PBEsol + transition-state theory with r²SCAN vibrations run on HfSi [Pnma], 0.2 at.% excess Hf (remark: the same calculation in r2SCAN missed its lab check on diffusion in compounds; a lower path may exist) finished: Arrhenius activation energy at 300 °C of the net-transport (not tracer) diffusivity of Hf (along c) = 3.53 eV, log10 of the net-transport (not tracer) diffusivity of Hf in cm²/s at 100 °C (along c) = -51.2, log10 of the net-transport (not tracer) diffusivity of Hf in cm²/s at 300 °C (along c) = -34.5, log10 of the net-transport (not tracer) diffusivity of Hf in cm²/s at 400 °C (along c) = -29.9
r²SCAN + transition-state theory with r²SCAN vibrations run on orthorhombic HfSi₂ [Cmcm, No. 63], stoichiometric composition (remark: this method missed its lab check on diffusion in compounds; a lower path may exist) finished: Arrhenius activation energy at 300 °C of the net-transport (not tracer) diffusivity of Hf (along c) = 3.88 eV, log10 of the net-transport (not tracer) diffusivity of Hf in cm²/s at 100 °C (along c) = -53.3, log10 of the net-transport (not tracer) diffusivity of Hf in cm²/s at 300 °C (along c) = -35.0, log10 of the net-transport (not tracer) diffusivity of Hf in cm²/s at 400 °C (along c) = -29.9, prefactor of the net-transport (not tracer) diffusivity of Hf (along c) = 0.1 cm²/s, activation volume of the net-transport (not tracer) diffusivity of Hf (along c) = 1.45 atomic volumes